DFT results

monoclinic Hf3Ca2O8 [#12], interstitial Na atom by r²SCAN, against HSE06's band edges -> E_C − E_D 0.60 eV, depth of the deepest CTL from the closest band edge 0.60 eV
monoclinic TaLi5O5 [#12], Nb at the Ta position by r²SCAN, against HSE06's band edges -> E_C − E_D 4.54 eV, defect acceptor level above the valence band edge 4.81 eV, depth of the deepest CTL from the closest band edge 0.82 eV, defect luminescence band maximum 3.00 eV, defect capture barrier E_b (classical) 1.46 eV